DFT results

Ni6Co3Fe2Mn [P2/m, No. 10] by DFT (PBEsol) => lattice constant a 4.937 Å, lattice constant b 3.477 Å, lattice constant c 7.787 Å
Zn2SrAs2, (100) thin film, about 8 Å thick (on the ordered crystal's own axes) by DFT (PBEsol) => lattice constant a 3.997 Å, lattice constant b 13.16 Å, mean distance to the nearest neighbour 2.577 Å, height between the outermost atoms 6.471 Å
ordered RuCl2.5Br0.5 [Amm2, No. 38] by r²SCAN+D3(BJ) => lattice constant a 10.58 Å, lattice constant b 11.30 Å, lattice constant c 12.42 Å
InCuCo [Cmcm, No. 63], iron replacing cobalt, 1 in 8 by DFT (PBEsol) => lattice constant a 4.032 Å, lattice constant b 8.485 Å, lattice constant c 5.005 Å, mean distance from the doped site to its 12 nearest neighbours 2.702 Å, change in volume per atom 0.358 %
B2PAs [Cm, No. 8], selenium replacing phosphorus, under +1.2% of biaxial strain in the (10-10) plane ({211} on the underlying cubic axes), 1 in 9 by DFT (PBEsol) => lattice constant a 5.691 Å, lattice constant b 3.327 Å, lattice constant c 5.756 Å, mean distance from the doped site to its 4 nearest neighbours 2.124 Å, change in volume per atom 0.287 %
SnAlO3 [P-31m, No. 162] by DFT (r2SCAN) => lattice constant a 4.969 Å, lattice constant c 6.458 Å
CdBeSi2As4 [I-4, No. 82], aluminum replacing cadmium, 1 in 4 by DFT (r2SCAN) => lattice constant a 5.590 Å, lattice constant c 10.83 Å, mean distance from the doped site to its 4 nearest neighbours 2.471 Å, change in volume per atom -1.035 %
hexagonal hafnium diboride by DFT (r2SCAN) => lattice constant a 3.136 Å, lattice constant c 3.481 Å, density 11.21 g/cm³, mean distance to the nearest neighbour 2.044 Å, shortest distance between two atoms 1.810 Å; vs experiment: a = 3.142, c = 3.476 Å (hexagonal), density = 11.2 g/cm³ (AlB2 type, X-ray density)
Pt5AgZn4 [P4/mmm] by DFT (r2SCAN) => lattice constant a 2.859 Å, lattice constant c 17.80 Å
Ti4AuGaC2 [P-6m2] by DFT (r2SCAN) => lattice constant a 3.064 Å, lattice constant c 13.50 Å
AgMgKS2 [P2/c, No. 13] by DFT (r2SCAN) => lattice constant a 7.181 Å, lattice constant b 5.926 Å, lattice constant c 6.268 Å
Pt4HfS2Se8, bromine replacing selenium (site 6 of 8) in a sheet, 1 in 16 by DFT (r2SCAN) => lattice constant a 3.689 Å, lattice constant b 15.70 Å, height between the outermost atoms 3.501 Å, mean distance from the doped site to its 3 nearest neighbours 2.760 Å, change in area per atom -0.090 %
RhTi2 [I4/mmm, No. 139], manganese replacing titanium, 1 in 18 by DFT (r2SCAN) => lattice constant a 3.044 Å, lattice constant c 9.818 Å, mean distance from the doped site to its 14 nearest neighbours 2.896 Å, change in volume per atom -0.299 %
Al8CuRh2 [C2/m, No. 12] by DFT (r2SCAN) => lattice constant a 6.943 Å, lattice constant b 13.57 Å, lattice constant c 4.695 Å, density 4.904 g/cm³, mean distance to the nearest neighbour 2.547 Å, β of the conventional cell 132.0 °
Pd6TaMg [P4/mmm, No. 123], manganese replacing magnesium, 1 in 4 by DFT (r2SCAN) => lattice constant a 3.938 Å, lattice constant c 7.821 Å, mean distance from the doped site to its 12 nearest neighbours 2.792 Å, change in volume per atom -0.202 %
ordered W0.75Mo0.25Se1.25Te0.75 [P1, No. 1], chlorine replacing tellurium (next to 3 W), 1 in 12 by r²SCAN+rVV10 => lattice constant a 3.375 Å, lattice constant b 5.838 Å, lattice constant c 14.06 Å, mean distance from the doped site to its 3 nearest neighbours 2.497 Å, change in volume per atom -1.052 %